Calculated properties

When an O atom (bonded to 2 In and 2 Zn; to 2 In and 3 Zn without the defect; 3.14 Å from the defect) at an O vacancy (charge 0; the missing O was bonded to 2 In and 2 Zn; nearest metals Zn at 2.1 Å, Zn at 2.2 Å, In at 2.3 Å, In at 2.6 Å and Zn at 3.3 Å) in a-In-Zn-O (cation ratio In:Zn = 1:2) is calculated with LAK on r2SCAN geometries (remark: such values missed their lab check; a learned potential made the glass; the sign means little, as η is near 1), the NQCC C_Q for ¹⁷O is -2.64 MHz.

We ran RPBE//rev-vdW-DF2 on the reaction Ti(N(CH3)2)CpN* → Ti(N(CH3)2)(Cp)* + N* on N/Ti-terminated TiN(100) and found that its forward activation barrier from the adsorbed reactant is 2.78 eV.

We ran r2SCAN + one-dimensional multiphonon theory with HSE06 coupling on the complex formed by As-site Si and a missing As atom in gallium arsenide (N↑ − N↓ equivalent to 1 μB at q = +1 and 0 μB at q = 0) (remark: one charge is never the lowest (negative U); one vibration describes it poorly; one charge would lose its carrier to a band; such values missed their lab check badly, and real capture can be far faster) and found that its direct nonradiative multiphonon hole capture cross section at T = 300 K, initial charge state 0 is 4.1e-19 cm².

When an O atom (neighbours Ga at 1.84 Å (which has 4 O), Ga at 1.86 Å (4 O), Ga at 2.16 Å (5 O), Zn at 2.29 Å (5 O)) in a-Ga-Zn-O (cation ratio Ga:Zn = 5:1) (non-defective cell, melt-quench realization 2, spectrum broadened by 1 eV, photon energies calibrated using the experimental ZnO peak) is calculated with r2SCAN with half a core hole (remark: not checked against measurements; a learned potential made the glass), the O K-edge absorption intensity at the top of peak 1 of 2 (as a cross section) is 1.23 Mb and the O K-edge XAS peak cross-section (peak 2 of 2) is 1.24 Mb.

We ran r2SCAN+rVV10 on a rearranged form of bare monoclinic ZrO2(001), after adsorbing 0.9 HCl per nm² (1.07 nm² cell) and found that its E<sub>vac</sub>(modified) − E<sub>vac</sub>(unmodified), each relative to the potential deep in the slab is -0.25 eV.

When the removal of one surface atom as NH3(g) on (0001) surface of GaN, three quarters of its topmost gallium atoms capped by NH<sub>2</sub> and the remainder by NH<sub>3</sub>, following adsorption of 3.8 HF per square nanometer (periodic surface cell, 1.05 nm² in area) is calculated with rev-vdW-DF2//r2SCAN+rVV10 (remark: not checked against measurements; an upper bound; the polar slab has an unscreened field), the lowest removal energy found among the sites, with any ligands supplied by the surface is 0.26 eV.

We ran binary-encounter-Bethe (BEB) theory on G0W0 levels//ωB97X-D3(BJ) on gaseous SnMe3(OSiMe3) (name: trimethyl(trimethylsiloxo)tin) (remark: this method missed its lab check) and found that its maximum of the total ionization cross section σ<sub>ion</sub>(E) for electron collisions is 28.6 Å².

We ran LDA on r2SCAN+rVV10 geometries on t-BaTiO<sub>3</sub>(001) (space group P4mm) between VN(001) electrodes in short circuit (film of 16 cation layers with TiO<sub>2</sub> bottom and BaO top terminations, rocksalt VN electrodes matched to the film in-plane lattice, sharp interfaces, monodomain) (remark: not checked against measurements; carriers spilled into the film in r2SCAN+rVV10, so barriers and fields reflect a pinned band edge, not the interface; such voltages were far off in lab checks, mostly with the wrong sign) and found that its V<sub>built</sub>-in (top-electrode minus bottom-electrode electron barrier, zero electric displacement) is -0.11 V.